Task: estimate the r2SCAN+rVV10 result for Cl-covered GaN(10-10) at a coverage of 2.0 Cl atoms/nm², starting from the clean surface (0.99 nm² cell) (remark: from a provisional projection).
Answer: mean Cl-Ga ICOHP (added Cl bonded to 1 Ga) -7.13 eV and mean Cl-Ga bond order ICOBI (added Cl bonded to 1 Ga) 0.89